Calculated properties

[DFT-PBEsol] NiAl (Cmmm), Mn substituting for Ni, under +1.6% of biaxial strain in the (110) plane, 6.25% Mn: lattice constant a = 4.010 Å, lattice constant b = 4.113 Å, lattice constant c = 2.909 Å, mean distance from the doped site to its 8 nearest neighbours = 2.492 Å, change in volume per atom = 0.107 %
[HSE06@PBE] W4S5Se3 (Cm, no. 8), neutral selenium-site vacancy (site 2 of 3), 24-atom host supercell: computed widest gap near the Fermi level = 0.983 eV, computed gap between filled and empty levels = 0.983 eV